Computed values

Crystal & Theory & Remark & Result \\
\hline
IrO$_2$ (100) [P4$_2$/mnm]/NdScO$_3$ (100) [Pnma] interface & r2SCAN+rVV10 with HSE06 band edges & this method failed a lab check: a barrier's change between two metals on one substrate; 4f levels left out & electron barrier 3.34 eV; hole barrier 2.78 eV \\
I4/mmm TiAl3(112) on I-42d SiO2(100), fit 2 & r2SCAN+rVV10 with HSE06 band edges & this method failed a lab check: a barrier's change between two metals on one substrate & electron barrier 2.77 eV; hole barrier 5.06 eV \\
Ag (111) [Fm$\bar{3}$m]/ZnGeO$_3$ (0001) [R$\bar{3}$] interface & r2SCAN+rVV10 with HSE06 band edges & this method failed a lab check: a barrier's change between two metals on one substrate & electron barrier 1.31 eV; hole barrier 3.15 eV \\
Fm-3m LaSe(100) on P4/nmm Ba2OTe(001) & r2SCAN+rVV10 with HSE06 band edges & this method failed a lab check: a barrier's change between two metals on one substrate & electron barrier 0.00597 eV; hole barrier 2.41 eV \\
P63/mcm Zr5Al3C(10-10) on P4/nmm SnO(001) & r2SCAN+rVV10 with HSE06 band edges & this method failed a lab check: a barrier's change between two metals on one substrate & electron barrier -0.0528 eV; hole barrier 0.295 eV \\
Au (001) coating on SrSnO$_3$ (001) & r2SCAN+rVV10 with HSE06 band edges & - & electron barrier 0.867 eV \\
1L MoSi$_2$N$_4$ contacted by TiN (110) & r2SCAN+rVV10 with HSE06 band edges & this method failed a lab check: a barrier's change between two contacts, against spectra & electron barrier -0.0477 eV; hole barrier 2.42 eV \\
Lu (10$\bar{1}$0) [P6$_3$/mmc]/Y$_3$GaO$_6$ (110) [Cmc2$_1$] interface & r2SCAN+rVV10 with HSE06 band edges & this method failed a lab check: a barrier's change between two metals on one substrate & electron barrier 1.02 eV; hole barrier 4.42 eV \\
W$_2$C (010) [Pbcn]/BeS (110) [F$\bar{4}$3m] interface & r2SCAN+rVV10 with HSE06 band edges & this method failed a lab check: a barrier's change between two metals on one substrate & electron barrier 1.69 eV; hole barrier 2.39 eV \\
CuAl (001) [C2/m]/Ga$_4$GeO$_8$ (001) [C2/m] interface & r2SCAN+rVV10 with HSE06 band edges & this method failed a lab check: a barrier's change between two metals on one substrate & electron barrier 0.467 eV; hole barrier 3.78 eV \\
TiSi$_2$ (010) [Cmcm]/GaP (100) [F$\bar{4}$3m] interface, coincidence cell 2 & r2SCAN+rVV10 with HSE06 band edges & this method failed a lab check: a barrier's change between two metals on one substrate & electron barrier 1.63 eV; hole barrier 0.580 eV \\
Tl on Ga2AsP(001) & r2SCAN with HSE06 band edges & this method failed a lab check: a barrier's change between two contacts on one III–V crystal; this method failed a lab check: a barrier's change between two nitrides or other such compounds on Si or Ge & electron barrier 1.27 eV; hole barrier 0.536 eV \\
Ta (100) [Im$\bar{3}$m]/MgO (100) [Fm$\bar{3}$m] interface & r2SCAN+rVV10 with HSE06 band edges & this method failed a lab check: a barrier's change between two metals on one substrate & electron barrier 1.90 eV; hole barrier 4.80 eV \\
Ag (111) [Fm$\bar{3}$m]/YOF (0001) [R$\bar{3}$m] interface & r2SCAN+rVV10 with HSE06 band edges & this method failed a lab check: a barrier's change between two metals on one substrate & electron barrier 3.08 eV; hole barrier 3.58 eV \\
LaCuO$_3$ (10$\bar{1}$4) [R$\bar{3}$c]/BaTiO$_3$ (010) [Amm2] interface & r2SCAN+rVV10 with HSE06 band edges & this method failed a lab check: a barrier's change between two metals on one substrate & electron barrier 2.09 eV; hole barrier 1.42 eV \\
PrMg (111) [Pm$\bar{3}$m]/La$_4$Ti$_3$O$_{12}$ (0001) [R$\bar{3}$] interface & r2SCAN+rVV10 with HSE06 band edges & this method failed a lab check: a barrier's change between two metals on one substrate; 4f levels left out & electron barrier 0.305 eV; hole barrier 4.19 eV \\
MgPd (110) [Pm$\bar{3}$m]/SrSiO$_3$ (100) [C2/c] interface, coincidence cell 3 & r2SCAN+rVV10 with HSE06 band edges & this method failed a lab check: a barrier's change between two metals on one substrate & electron barrier 2.14 eV; hole barrier 4.32 eV \\
RhSi (100) [P2$_1$3]/HfGeO$_4$ (001) [I4$_1$/a] interface & r2SCAN+rVV10 with HSE06 band edges & this method failed a lab check: a barrier's change between two metals on one substrate & electron barrier 1.24 eV; hole barrier 5.00 eV \\
Ga on ZnS(110) & r2SCAN with HSE06 band edges & this method failed a lab check: a barrier's change between two contacts on one III–V crystal; this method failed a lab check: a barrier's change between two nitrides or other such compounds on Si or Ge & electron barrier 1.00 eV; hole barrier 2.36 eV \\
Cu$_3$Sn (001) [Pmmn]/BaWO$_4$ (001) [I4$_1$/a] interface & r2SCAN+rVV10 with HSE06 band edges & this method failed a lab check: a barrier's change between two metals on one substrate & electron barrier 1.84 eV; hole barrier 4.38 eV \\
Fm-3m Pd(100) on Cmce Bi2TeO6(010) & r2SCAN+rVV10 with HSE06 band edges & this method failed a lab check: a barrier's change between two metals on one substrate & electron barrier 0.554 eV; hole barrier 2.41 eV \\
LaRh (010) [Cmcm]/BN (110) [F$\bar{4}$3m] interface, coincidence cell 2 & r2SCAN+rVV10 with HSE06 band edges & this method failed a lab check: a barrier's change between two metals on one substrate & electron barrier 2.09 eV; hole barrier 3.70 eV \\
1L ZrS$_2$ contacted by Rh (111) & r2SCAN+rVV10 with HSE06 band edges & the sheet didn't stay whole; this method failed a lab check: a barrier's change between two contacts, against spectra & electron barrier 0.864 eV; hole barrier 1.12 eV \\
RuO$_2$ (100) [P4$_2$/mnm]/Zr$_2$N$_2$S (0001) [P6$_3$/mmc] interface & r2SCAN+rVV10 with HSE06 band edges & this method failed a lab check: a barrier's change between two metals on one substrate & electron barrier 0.809 eV; hole barrier 0.622 eV \\